DFT results

MoCl5(ads) → MoCl4(ads) + Cl(ads) on Mo3Si(110) (Si termination, Mo precoverage 17.7 nm⁻²), surface cell area 1.35 nm²
functional: rev-vdW-DF2
remark: a reactant or product has no intact minimum; further bonds break past the saddle
r(Mo···Cl) of the scissile bond in the transition structure: 3.06 Å
imaginary frequency of the transition state (magnitude, rigid slab): 69 cm⁻¹
q_ads(TS), net Bader charge: -1.95 e
ZPE correction to E_a,fwd: -0.01 eV

the reaction MoO2Cl2* + Al* → MoO2Cl* + AlCl* on Mo(321) precovered with 5.4 Al per nm², 1.11 nm² cell
functional: rev-vdW-DF2
r(Mo···Cl) of the scissile bond in the transition structure: 3.46 Å
r(Cl···Al) of the newly forming bond in the transition structure: 2.79 Å
imaginary frequency of the transition state (magnitude, rigid slab): 129 cm⁻¹
q_ads(TS), net Bader charge: -3.01 e
ZPE correction to E_a,fwd: -0.02 eV